DFT results

| Crystal | Space group | System | Theory | Strain energy [meV/atom] | Average in-plane stress (tensile positive) [GPa] |
|---|---|---|---|---|---|
| Mo3WO12 | P1 | +1.5% biaxial strain in the (001) plane | r²SCAN | 1.260 | 0.904 |